Simulation summary

- Mg2Cd2SeTe3 [Pmm2, #25]: GGA-PBEsol softest optical mode frequency at q = 0 (negative if unstable) 33.63 cm⁻¹
- ordered Cd0.75Hg0.25Pt [I4/mmm, #139]: PET-OMAD-S (machine-learned potential) softest optical mode frequency at q = 0 (negative if unstable) 68.24 cm⁻¹